Relaxed structures from a DFT study of interstitial O near the interface of ZrO2/SiO2 on Si(001)

They can include metastable forms and reference structures, such as a clean host or a free molecule. Learned potentials proposed many of the starting structures, and made any amorphous part.

A periodic cell (H4O131Si122Zr33), relaxed in r2SCAN:
290
Lattice="10.8885 0 0 0 10.8885 0 1.0815 -0.3679 38.1182" pbc="T T T"
O 2.85 2.737 0.166
O 8.319 8.119 0.224
Si 4.028 3.864 0.296
Si 9.456 9.281 0.289
Si 1.593 1.735 0.447
Si 2.013 7.074 0.385
Si 4.117 9.413 0.45
Si 7.202 6.978 0.523
Si 7.508 1.809 0.601
Si 9.184 3.584 0.632
Si 2.832 0.065 1.648
Si 0.245 8.16 1.559
Si 8.482 0.029 1.744
Si 5.67 2.796 1.675
Si 3.026 5.476 1.73
Si 8.312 5.392 1.823
Si 5.636 8.205 1.77
Si 0.103 2.77 1.882
Si 4.274 1.393 3.006
Si 9.789 6.806 3.019
Si 1.531 9.539 3.024
Si 1.563 4.17 3.091
Si 4.34 6.811 3.149
Si 7.035 9.581 3.077
Si 9.784 1.303 3.223
Si 6.927 4.113 3.184
Si 5.629 0.037 4.412
Si 2.929 2.752 4.404
Si 2.912 8.196 4.411
Si 8.407 8.175 4.396
Si 8.347 2.714 4.468
Si 0.216 5.499 4.464
Si 0.258 10.843 4.521
Si 5.644 5.476 4.559
Si 1.607 1.382 5.815
Si 6.981 1.371 5.813
Si 4.251 4.091 5.832
Si 9.733 4.1 5.801
Si 7.058 6.844 5.831
Si 1.568 6.853 5.811
Si 9.736 9.506 5.825
Si 4.284 9.55 5.79
Si 8.361 0.003 7.145
Si 2.95 0.025 7.189
Si 0.212 2.736 7.161
Si 5.635 2.737 7.169
Si 2.909 5.479 7.166
Si 8.391 5.457 7.192
Si 0.205 8.166 7.194
Si 5.661 8.198 7.166
Si 9.716 1.368 8.508
Si 1.56 4.121 8.524
Si 6.998 4.089 8.53
Si 4.293 6.816 8.524
Si 1.569 9.536 8.531
Si 7.026 9.553 8.536
Si 4.313 1.385 8.556
Si 9.742 6.814 8.569
Si 5.691 0.03 9.902
Si 11.054 -0.015 9.864
Si 8.345 2.713 9.886
Si 2.952 2.789 9.87
Si 11.095 5.447 9.919
Si 5.646 5.451 9.896
Si 2.948 8.185 9.891
Si 8.365 8.182 9.912
Si 1.559 1.386 11.111
Si 9.681 4.089 11.233
Si 4.351 9.54 11.234
Si 7.024 1.364 11.323
Si 4.315 4.109 11.309
Si 1.582 6.825 11.254
Si 6.987 6.82 11.261
Si 9.702 9.542 11.303
Si 2.964 0.09 12.439
Si 11.057 2.66 12.474
Si 2.96 5.517 12.643
Si 8.335 5.464 12.617
Si 11.105 8.177 12.617
Si 8.325 -0.034 12.736
Si 5.674 2.732 12.698
Si 5.677 8.185 12.67
Si 1.526 4.044 13.754
Si 1.665 9.611 13.783
Si 4.275 1.314 13.972
Si 9.78 1.329 13.97
Si 9.729 6.819 13.975
Si 7.009 4.122 14.074
Si 4.25 6.919 14.086
Si 6.996 9.486 14.197
Si 2.62 2.517 15.11
Si 10.935 5.187 15.117
Si 0.554 0.185 15.204
Si 8.724 2.971 15.238
Si 3.272 8.771 15.259
Si 5.087 10.401 15.284
Si 5.843 5.767 15.357
Si 8.234 7.85 15.502
O 1.563 1.391 15.656
O 9.842 4.087 15.725
O 7.053 6.768 15.81
H 0.838 5.816 16.197
O 3.054 3.331 16.449
O 8.173 2.197 16.569
O 11.19 10.243 16.6
H 5.36 -0.054 16.685
O 2.476 8.637 16.72
O 5.102 5.416 16.767
O 8.902 8.108 16.99
Si 1.275 9.355 17.57
O 6.475 3.571 17.943
Si 2.583 3.386 17.996
O 10.02 5.923 18.023
Si 7.857 2.734 18.064
O 1.062 3.988 18.11
Si 5.303 4.661 18.172
Si 9.773 7.513 18.234
O 11.214 8.249 18.269
O 2.659 1.902 18.61
O 9.224 3.486 18.552
O 3.819 4.211 18.681
Si 10.499 4.511 18.681
O 1.968 10.258 18.72
O 7.45 1.529 19.034
O 5.921 5.593 19.346
Si 2.061 0.753 19.557
O 8.988 7.748 19.663
O 11.449 1.253 19.944
O 6.636 10.107 20.031
Si 7.527 0.564 20.314
O 10.736 4.768 20.253
O 9.117 0.248 20.497
O 2.941 0.565 20.897
Si 6.373 5.206 20.856
Si 10.385 1.019 21.113
O 7.826 4.561 21.113
Si 9.19 8.009 21.258
Zr 5.962 8.824 21.363
O 5.296 4.152 21.495
O 6.355 6.669 21.574
O 10.384 8.958 21.594
O 7.074 1.22 21.711
O 3.261 5.746 21.742
O 10.022 2.409 21.934
Zr 9.723 4.47 21.865
O 4.116 8.229 21.959
O 9.323 6.608 22.122
O 7.852 8.604 22.077
O 2.865 3.132 22.208
O 1.527 7.647 22.244
Si 3.905 4.353 22.26
O 11.04 0.276 22.402
Si 3.005 7.164 22.461
O 5.323 10.318 22.643
Zr 3.169 1.013 22.818
O 11.3 4.805 23.207
Zr 0.67 9.209 23.189
Zr 7.58 6.639 23.398
O 2.561 9.946 23.366
Zr 6.583 0.858 23.615
O 4.896 1.965 23.681
O 1.615 1.794 23.819
O 3.864 4.576 23.917
O 6.467 5.01 23.922
Zr 10.43 1.531 24.04
O 8.859 4.869 24.003
O 8.411 2 24.085
O 3.334 7.187 24.129
O 5.879 7.621 24.129
Zr 1.857 3.816 24.227
Zr 4.422 9.198 24.227
Zr 10.424 6.009 24.828
O 11.454 7.823 24.773
O 10.626 10.596 24.832
O 8.726 7.454 24.869
O 6.247 10.139 24.961
Zr 7.522 3.62 25.14
Zr 5.027 5.93 25.089
O 3.728 0.301 25.176
O 10.986 3.081 25.336
O 6.59 1.667 25.648
O 1.381 5.457 25.561
Zr 4.537 2.198 25.836
O 2.711 3.017 25.992
O 5.593 4.007 26.056
Zr 2.133 7.298 26.129
O 3.72 8.742 26.142
O 6.711 6.252 26.441
O 3.755 6.014 26.633
O 8.589 9.758 26.628
O 9.778 5.985 26.712
Zr 6.791 -0.237 26.862
Zr 8.297 7.578 26.884
Zr 10.511 10.399 26.902
O 1.467 0.776 26.991
O 1.285 9.117 27.001
Zr 3.031 10.451 27.037
O 9.919 1.452 27.141
O 8.004 3.73 27.051
Zr 0.934 2.724 27.246
O 4.713 0.87 27.477
O 6.465 8.809 27.676
Zr 6.503 4.893 28.029
O 9.98 7.951 28.133
O 1.86 6.837 28.179
O 7.271 1.111 28.331
O 10.396 3.919 28.341
Zr 8.899 2.471 28.548
O 2.257 3.72 28.457
O 4.905 3.638 28.597
Zr 3.35 5.444 28.638
O 8.028 6.176 28.696
Zr 9.972 5.873 28.902
O 5.216 6.362 28.985
O 2.808 9.665 29.009
O 10.612 10.334 29.021
Zr 0.851 8.514 29.13
Zr 5.59 1.847 29.37
O 0.843 1.86 29.537
Zr 5.773 8.307 29.53
O 7.303 3.445 29.576
O 5.415 10.46 29.822
O 3.698 1.478 30.066
O 11.057 6.975 30.287
Zr 2.307 2.958 30.39
O 9.225 1.832 30.476
O 2.804 5.143 30.504
O 7.428 8.253 30.528
Zr 3.609 10.323 30.708
Zr 10.853 0.455 30.758
O 9.555 4.643 30.943
O 4.384 8.395 31.012
O 0.973 9.394 31.041
O 5.849 2.429 31.432
Zr 7.932 3.187 31.578
O 1.853 0.907 31.824
O 1.065 3.695 31.89
Si 7.737 8.24 32.094
O 3.572 3.469 32.166
Si 10.591 4.517 32.171
O 7.05 4.832 32.287
O 9.646 -0.149 32.364
O 9.213 7.844 32.408
Zr 11.276 7.912 32.36
O 2.461 7.287 32.501
Si 4.813 2.608 32.687
Zr 2.573 5.273 32.656
O 7.251 9.792 32.663
O 11.235 5.849 32.813
O 7.757 1.643 32.854
O 6.564 7.424 32.882
O 3.147 9.855 32.855
O 4.148 1.192 33.104
O 5.8 9.893 33.057
Si 8.312 0.194 33.177
Si 2.681 0.486 33.181
O 4.733 5.939 33.183
Zr 4.296 8.088 33.177
O 9.769 3.592 33.279
Si 6.366 5.82 33.324
O 5.42 3.314 34.039
O 11.155 8.8 34.135
O 1.882 0.746 34.532
O 2.451 5.242 34.622
O 7.207 5.776 34.721
O 8.21 0.017 34.785
Si 9.985 3.42 34.934
O 3.528 7.653 34.998
O 11.503 2.866 35.288
O 8.789 2.47 35.432
O 9.284 7.438 35.442
O 3.465 2.527 35.534
O 9.647 4.884 35.519
Si 5.088 2.792 35.566
Si 2.506 6.519 35.613
Si 10.756 8.169 35.56
O 6.183 1.574 35.725
Si 1.942 1.928 35.651
Si 8.501 6.038 35.687
Si 7.786 1.236 35.778
O 11.891 7.069 35.89
O 5.42 3.805 36.806
O 10.778 9.242 36.81
O 1.859 1.248 37.121
O 2.899 5.937 37.084
O 7.865 5.999 37.181
O 8.144 0.788 37.275
H 10.755 3.632 37.421
H 5.851 9.621 37.362
O 4.111 7.917 38.091

A periodic cell (H4O131Si122Zr33), relaxed in r2SCAN:
290
Lattice="10.8885 0 0 0 10.8885 0 1.0815 -0.3679 38.1182" pbc="T T T"
O 2.851 2.739 0.159
O 8.318 8.122 0.229
Si 4.031 3.864 0.312
Si 9.464 9.275 0.299
Si 1.588 1.744 0.441
Si 2.001 7.053 0.4
Si 4.101 9.392 0.441
Si 7.2 6.981 0.529
Si 7.518 1.804 0.583
Si 9.182 3.589 0.63
Si 2.823 0.058 1.635
Si 0.243 8.152 1.573
Si 8.483 0.029 1.742
Si 5.676 2.783 1.669
Si 3.027 5.47 1.746
Si 8.307 5.392 1.826
Si 5.63 8.205 1.772
Si 0.1 2.774 1.881
Si 4.271 1.384 2.998
Si 9.784 6.8 3.028
Si 1.53 9.538 3.026
Si 1.561 4.165 3.098
Si 7.033 9.582 3.075
Si 9.783 1.303 3.223
Si 6.924 4.106 3.183
Si 4.341 6.811 3.156
Si 5.627 0.035 4.411
Si 2.929 2.744 4.402
Si 2.911 8.196 4.415
Si 8.402 8.173 4.397
Si 8.347 2.712 4.469
Si 0.214 5.495 4.471
Si 0.256 10.843 4.521
Si 5.643 5.471 4.56
Si 1.606 1.378 5.817
Si 6.979 1.369 5.812
Si 4.249 4.086 5.831
Si 9.732 4.097 5.805
Si 7.056 6.841 5.832
Si 1.567 6.852 5.813
Si 4.284 9.549 5.793
Si 9.733 9.504 5.825
Si 8.359 0.002 7.145
Si 2.949 0.023 7.191
Si 0.212 2.733 7.163
Si 5.634 2.736 7.17
Si 2.908 5.477 7.165
Si 8.39 5.455 7.194
Si 5.66 8.195 7.168
Si 11.091 8.165 7.195
Si 9.714 1.365 8.509
Si 1.559 4.12 8.525
Si 6.997 4.088 8.531
Si 4.292 6.813 8.525
Si 1.567 9.534 8.532
Si 7.026 9.55 8.537
Si 4.312 1.384 8.557
Si 9.742 6.813 8.57
Si 5.691 0.029 9.902
Si 11.053 -0.017 9.865
Si 8.345 2.711 9.886
Si 2.952 2.788 9.872
Si 5.646 5.45 9.897
Si 11.094 5.446 9.92
Si 2.948 8.184 9.89
Si 8.365 8.18 9.914
Si 1.558 1.385 11.111
Si 9.68 4.088 11.234
Si 4.351 9.539 11.233
Si 7.024 1.363 11.324
Si 4.315 4.108 11.31
Si 1.582 6.824 11.254
Si 6.987 6.818 11.262
Si 9.703 9.541 11.305
Si 2.965 0.089 12.438
Si 11.056 2.659 12.474
Si 2.961 5.516 12.643
Si 8.336 5.462 12.618
Si 11.106 8.176 12.617
Si 8.326 -0.035 12.736
Si 5.675 2.732 12.698
Si 5.677 8.185 12.669
Si 1.526 4.043 13.753
Si 1.666 9.611 13.783
Si 4.276 1.313 13.971
Si 9.78 1.328 13.972
Si 9.73 6.818 13.974
Si 7.01 4.12 14.077
Si 4.252 6.919 14.084
Si 6.997 9.485 14.196
Si 2.621 2.518 15.109
Si 10.936 5.186 15.117
Si 0.555 0.186 15.204
Si 8.725 2.968 15.243
Si 3.274 8.771 15.258
Si 5.088 10.401 15.283
Si 5.845 5.768 15.356
Si 8.237 7.85 15.501
O 1.565 1.392 15.653
O 9.843 4.086 15.725
O 7.056 6.768 15.807
H 0.84 5.815 16.196
O 3.057 3.334 16.445
O 8.179 2.193 16.576
O 11.193 10.243 16.599
H 5.362 -0.054 16.684
O 2.479 8.638 16.719
O 5.1 5.419 16.763
O 8.906 8.111 16.987
Si 1.28 9.357 17.57
O 6.48 3.577 17.933
Si 2.588 3.389 17.994
O 10.022 5.926 18.02
Si 7.859 2.738 18.069
O 1.065 3.99 18.106
Si 5.307 4.665 18.17
Si 9.777 7.516 18.233
O 11.219 8.249 18.266
O 2.666 1.904 18.604
O 9.228 3.489 18.552
O 3.823 4.214 18.678
Si 10.504 4.514 18.68
O 1.973 10.26 18.716
O 7.444 1.541 19.047
O 5.929 5.599 19.338
Si 2.067 0.757 19.554
O 8.993 7.758 19.66
O 0.566 1.259 19.937
O 6.636 10.115 20.041
O 10.745 4.775 20.249
Si 7.529 0.57 20.323
O 9.122 0.258 20.492
Si 6.382 5.217 20.85
O 2.949 0.568 20.892
Si 10.391 1.028 21.108
O 7.834 4.567 21.103
Si 9.197 8.02 21.255
Zr 5.963 8.831 21.375
O 5.301 4.163 21.482
O 6.367 6.681 21.564
O 10.392 8.969 21.592
O 7.083 1.218 21.726
O 3.262 5.756 21.738
O 10.03 2.418 21.928
Zr 9.729 4.48 21.862
O 4.113 8.237 21.941
O 9.332 6.617 22.114
O 7.862 8.614 22.079
O 2.874 3.136 22.198
Si 3.91 4.361 22.247
O 1.527 7.652 22.251
O 11.051 0.287 22.395
Si 3.008 7.175 22.458
O 5.322 10.324 22.66
Zr 3.183 1.017 22.814
O 11.312 4.813 23.201
Zr 0.675 9.221 23.19
Zr 7.591 6.656 23.395
O 2.568 9.954 23.367
Zr 6.592 0.853 23.632
O 4.905 1.967 23.683
O 1.63 1.8 23.817
O 3.869 4.586 23.904
O 6.472 5.026 23.895
Zr 10.441 1.542 24.032
O 8.867 4.883 23.996
O 8.421 2.006 24.081
O 3.342 7.201 24.13
O 5.883 7.636 24.111
Zr 1.868 3.822 24.219
Zr 4.42 9.214 24.245
Zr 10.439 6.02 24.82
O 11.473 7.835 24.778
O 10.634 10.607 24.82
O 8.747 7.471 24.857
O 6.252 10.134 24.984
Zr 7.524 3.629 25.115
Zr 5.033 5.936 25.068
O 3.74 0.297 25.188
O 11 3.096 25.326
O 6.597 1.668 25.65
O 1.399 5.468 25.557
Zr 4.545 2.198 25.837
O 2.72 3.033 25.992
O 5.604 4.016 26.018
Zr 2.145 7.303 26.136
O 3.734 8.743 26.166
O 6.728 6.255 26.401
O 3.776 6.004 26.639
O 8.601 9.781 26.626
O 9.802 5.993 26.702
Zr 8.313 7.592 26.871
Zr 10.522 10.421 26.896
Zr 6.782 10.627 26.89
O 1.486 0.787 26.985
O 8.013 3.745 27.024
O 1.285 9.12 27.005
O 9.943 1.478 27.125
Zr 3.034 10.447 27.075
Zr 0.949 2.739 27.234
O 4.721 0.886 27.477
O 6.534 8.749 27.666
Zr 6.508 4.909 27.981
O 9.984 7.946 28.143
O 1.893 6.851 28.202
O 7.289 1.126 28.31
O 10.409 3.932 28.331
Zr 8.906 2.49 28.524
O 4.92 3.615 28.52
O 2.258 3.75 28.469
Zr 3.355 5.456 28.64
O 8.027 6.177 28.663
Zr 9.973 5.881 28.89
O 5.218 6.347 28.982
O 2.778 9.681 29.035
O 10.592 10.349 28.999
Zr 0.842 8.537 29.139
Zr 5.62 1.89 29.326
O 0.881 1.873 29.508
O 7.294 3.462 29.548
Zr 5.82 8.278 29.53
O 5.435 10.388 29.665
O 3.76 1.492 30.064
O 11.087 6.948 30.279
O 9.228 1.867 30.441
Zr 2.342 2.926 30.378
O 2.982 5.029 30.565
O 7.427 8.159 30.557
Zr 10.853 0.5 30.74
Zr 3.716 10.341 30.719
O 9.54 4.669 30.923
O 4.462 8.441 31.088
O 11.743 9.39 31.056
O 5.804 2.597 31.417
Zr 7.913 3.274 31.566
O 1.911 0.912 31.771
O 1.039 3.704 31.822
Si 10.572 4.521 32.148
Si 7.757 8.393 32.12
O 7.09 4.975 32.28
Zr 11.19 7.899 32.349
O 5.104 0.101 32.356
O 3.432 3.287 32.372
O 2.436 7.209 32.442
O 9.197 7.791 32.414
O 7.595 9.955 32.431
O 9.94 0.202 32.532
Si 4.84 2.631 32.706
Zr 2.514 5.184 32.657
O 7.787 1.727 32.797
O 11.243 5.824 32.818
O 2.959 9.781 32.926
O 6.537 7.629 32.972
Si 8.432 0.283 33.107
O 4.227 1.046 33.123
Si 2.549 0.407 33.168
O 4.754 5.965 33.175
Zr 4.093 8.002 33.174
O 9.766 3.619 33.271
Si 6.398 5.979 33.304
O 5.451 3.278 34.057
O 11.177 8.757 34.15
O 1.856 0.824 34.515
O 2.443 5.209 34.627
O 8.232 0.084 34.724
O 7.187 5.854 34.725
Si 9.972 3.465 34.925
O 3.418 7.625 35.028
O 11.501 2.928 35.29
O 8.779 2.524 35.444
O 3.484 2.522 35.512
O 9.629 4.931 35.499
O 9.25 7.486 35.465
Si 5.109 2.79 35.594
Si 2.438 6.464 35.647
Si 10.746 8.156 35.577
Si 1.935 1.991 35.652
Si 8.48 6.078 35.691
Si 7.811 1.251 35.757
O 6.193 1.568 35.753
O 11.818 6.994 35.921
O 5.424 3.815 36.821
O 10.811 9.232 36.823
O 1.853 1.289 37.109
O 2.854 5.893 37.113
O 8.182 0.784 37.249
O 7.856 6.005 37.189
H 5.832 9.595 37.349
H 10.751 3.648 37.422
O 4.101 7.887 38.082

A periodic cell (H4O131Si122Zr33), relaxed in r2SCAN:
290
Lattice="10.8885 0 0 0 10.8885 0 1.0815 -0.3679 38.1182" pbc="T T T"
O 2.853 2.736 0.152
O 8.319 8.115 0.223
Si 4.035 3.858 0.289
Si 9.45 9.283 0.299
Si 1.588 1.739 0.414
Si 2 7.052 0.399
Si 4.102 9.388 0.432
Si 7.209 6.966 0.519
Si 7.511 1.81 0.564
Si 9.186 3.587 0.61
Si 2.824 0.058 1.621
Si 0.241 8.157 1.563
Si 8.47 0.034 1.734
Si 5.675 2.786 1.659
Si 3.032 5.464 1.733
Si 8.316 5.385 1.82
Si 5.633 8.195 1.756
Si 0.102 2.767 1.86
Si 4.271 1.383 2.986
Si 9.788 6.8 3.019
Si 1.532 9.539 3.016
Si 1.561 4.16 3.083
Si 4.342 6.807 3.145
Si 7.028 9.577 3.064
Si 9.782 1.304 3.208
Si 6.928 4.104 3.175
Si 5.626 0.032 4.402
Si 2.93 2.743 4.391
Si 2.913 8.194 4.405
Si 8.403 8.173 4.388
Si 0.255 -0.044 4.51
Si 8.35 2.711 4.462
Si 0.218 5.493 4.459
Si 5.647 5.47 4.551
Si 1.607 1.378 5.808
Si 6.981 1.366 5.803
Si 4.252 4.085 5.822
Si 9.735 4.097 5.797
Si 1.57 6.85 5.804
Si 7.058 6.841 5.825
Si 4.285 9.548 5.786
Si 9.735 9.504 5.816
Si 8.362 0.001 7.139
Si 2.951 0.024 7.183
Si 0.216 2.734 7.156
Si 5.637 2.735 7.162
Si 2.912 5.476 7.159
Si 8.394 5.456 7.187
Si 0.206 8.165 7.186
Si 5.663 8.196 7.161
Si 9.718 1.366 8.502
Si 1.563 4.12 8.52
Si 7.001 4.088 8.524
Si 4.296 6.814 8.519
Si 1.57 9.534 8.526
Si 7.029 9.551 8.533
Si 4.314 1.385 8.55
Si 9.745 6.813 8.565
Si 5.694 0.031 9.898
Si 11.058 -0.015 9.859
Si 8.35 2.713 9.881
Si 2.956 2.789 9.868
Si 11.099 5.448 9.916
Si 5.65 5.451 9.891
Si 2.952 8.185 9.885
Si 8.369 8.181 9.91
Si 1.562 1.386 11.109
Si 9.686 4.088 11.231
Si 4.354 9.542 11.229
Si 7.029 1.365 11.32
Si 4.32 4.111 11.307
Si 1.587 6.826 11.251
Si 6.991 6.818 11.258
Si 9.708 9.543 11.301
Si 2.967 0.09 12.439
Si 11.063 2.662 12.475
Si 2.967 5.521 12.641
Si 8.339 5.462 12.616
Si 11.112 8.179 12.615
Si 8.332 -0.031 12.732
Si 5.681 2.735 12.695
Si 5.681 8.189 12.665
Si 1.534 4.047 13.754
Si 1.669 9.612 13.789
Si 4.282 1.317 13.967
Si 9.786 1.331 13.972
Si 9.735 6.819 13.97
Si 7.015 4.123 14.079
Si 4.256 6.928 14.084
Si 7.004 9.488 14.191
Si 2.631 2.522 15.11
Si 10.941 5.189 15.114
Si 0.56 0.19 15.209
Si 8.732 2.97 15.245
Si 3.282 8.781 15.264
Si 5.098 10.407 15.279
Si 5.849 5.777 15.354
Si 8.244 7.854 15.498
O 1.571 1.398 15.651
O 9.85 4.09 15.726
O 7.063 6.772 15.81
H 0.846 5.822 16.192
O 3.069 3.324 16.455
O 8.195 2.195 16.583
O 11.207 10.261 16.614
H 5.373 -0.046 16.679
O 2.498 8.666 16.734
O 5.096 5.435 16.759
O 8.919 8.119 16.981
Si 1.294 9.377 17.586
O 6.489 3.595 17.909
Si 2.596 3.391 18.002
O 10.036 5.938 18.02
Si 7.865 2.755 18.067
O 1.074 3.997 18.106
Si 5.313 4.676 18.162
Si 9.79 7.529 18.229
O 11.232 8.262 18.27
O 2.667 1.916 18.634
O 9.232 3.506 18.557
O 3.833 4.221 18.679
Si 10.514 4.526 18.678
O 1.977 10.275 18.747
O 7.436 1.577 19.063
O 5.941 5.605 19.33
Si 2.071 0.77 19.59
O 9.004 7.772 19.656
O 0.566 1.27 19.966
O 6.627 10.15 20.05
O 10.757 4.786 20.249
Si 7.519 0.608 20.34
O 9.11 0.288 20.504
Si 6.38 5.244 20.849
O 2.945 0.592 20.935
Si 10.38 1.048 21.128
O 7.836 4.609 21.126
Si 9.211 8.043 21.248
Zr 5.966 8.868 21.383
O 5.296 4.195 21.485
O 6.355 6.719 21.543
O 10.401 8.998 21.581
O 7.068 1.25 21.742
O 3.258 5.785 21.716
O 10.022 2.441 21.945
Zr 9.744 4.501 21.862
O 4.117 8.269 21.971
O 9.353 6.644 22.118
O 7.869 8.633 22.068
O 2.877 3.16 22.223
Si 3.903 4.395 22.25
O 1.532 7.691 22.237
O 11.019 0.304 22.423
Si 3.005 7.195 22.452
O 5.288 10.376 22.658
Zr 3.216 1.06 22.856
O 11.317 4.804 23.226
Zr 0.677 9.246 23.191
Zr 7.593 6.68 23.37
O 2.563 9.987 23.412
Zr 6.549 0.898 23.65
O 4.909 2.023 23.73
O 1.624 1.809 23.831
O 3.853 4.645 23.898
O 6.472 5.073 23.867
O 8.866 4.885 23.986
Zr 10.436 1.565 24.054
O 8.402 2.024 24.099
O 3.326 7.214 24.126
O 5.881 7.658 24.1
Zr 4.419 9.229 24.23
Zr 1.89 3.816 24.254
Zr 10.43 6.016 24.824
O 11.463 7.83 24.763
O 10.635 10.625 24.842
O 8.73 7.451 24.867
O 6.271 10.13 24.952
Zr 7.521 3.653 25.08
Zr 5.026 5.969 25.061
O 3.771 0.335 25.246
O 11.011 3.087 25.37
O 1.39 5.468 25.577
O 6.589 1.663 25.707
O 5.621 4.062 25.936
O 2.736 3.027 26.023
Zr 4.601 2.243 26.091
Zr 2.132 7.298 26.112
O 3.729 8.715 26.139
O 6.702 6.248 26.42
O 8.617 9.719 26.629
O 3.765 5.993 26.661
O 9.788 5.982 26.707
Zr 8.296 7.556 26.884
Zr 10.516 10.412 26.9
Zr 6.795 10.595 26.855
O 1.497 0.772 27.015
O 8.003 3.724 27.014
O 1.268 9.095 27.002
Zr 3.039 10.415 27.033
O 9.951 1.462 27.158
Zr 0.968 2.721 27.281
O 4.809 0.648 27.538
O 6.495 8.749 27.701
Zr 6.464 4.828 27.941
O 5.012 3.223 28.153
O 1.84 6.834 28.205
O 9.949 7.915 28.183
O 7.351 1.013 28.347
O 10.411 3.917 28.352
Zr 8.88 2.48 28.52
O 2.324 3.734 28.51
O 7.989 6.117 28.65
Zr 3.272 5.5 28.668
Zr 9.934 5.863 28.908
O 5.199 6.232 28.991
O 2.816 9.564 29.001
O 10.612 10.33 29.023
Zr 11.707 8.511 29.142
Zr 5.641 1.683 29.339
O 0.939 1.861 29.508
Zr 5.795 8.214 29.548
O 7.234 3.387 29.571
O 5.449 10.367 29.877
O 3.719 1.358 30.003
O 11.064 6.948 30.305
O 9.298 1.904 30.443
Zr 2.391 2.886 30.435
O 3.068 4.979 30.615
O 7.403 8.129 30.568
Zr 10.895 0.491 30.742
Zr 3.595 10.252 30.683
O 9.451 4.742 30.901
O 0.983 9.382 31.043
O 4.419 8.355 31.062
O 5.019 3.342 31.163
O 5.999 2.223 31.535
Zr 7.973 3.242 31.574
O 0.95 3.815 31.645
O 1.919 0.884 31.784
Si 10.509 4.588 32.099
Si 7.695 8.371 32.139
O 7.072 4.889 32.306
O 9.873 -0.007 32.432
O 9.164 7.848 32.428
Zr 11.158 7.947 32.356
O 2.377 7.235 32.456
O 7.429 9.923 32.497
O 3.105 3.258 32.645
Si 4.628 2.705 32.73
Zr 2.392 5.191 32.665
O 7.871 1.67 32.785
O 11.158 5.862 32.835
O 3.208 9.842 32.865
O 4.258 1.131 33.016
O 6.504 7.556 32.966
Si 8.412 0.19 33.099
Si 2.749 0.49 33.153
O 9.769 3.614 33.214
O 4.724 5.917 33.195
Zr 4.069 7.932 33.178
Si 6.368 5.904 33.317
O 5.396 3.349 34.015
O 11.184 8.754 34.168
O 1.943 0.761 34.495
O 2.356 5.246 34.631
O 8.265 0.049 34.725
O 7.188 5.817 34.726
Si 9.997 3.446 34.878
O 3.387 7.631 35.034
O 11.515 2.879 35.22
O 8.804 2.506 35.391
O 3.495 2.526 35.528
Si 5.114 2.807 35.549
O 9.653 4.914 35.452
O 9.243 7.472 35.452
Si 1.961 1.95 35.609
Si 10.725 8.167 35.595
Si 7.823 1.249 35.719
O 6.215 1.591 35.663
Si 8.493 6.05 35.675
Si 2.404 6.48 35.666
O 11.8 7.027 35.988
O 5.444 3.802 36.802
O 10.764 9.263 36.821
O 1.853 1.278 37.084
O 2.852 5.888 37.113
O 8.161 0.809 37.227
O 7.889 5.967 37.181
H 5.833 9.59 37.338
H 10.749 3.642 37.396
O 4.101 7.884 38.073
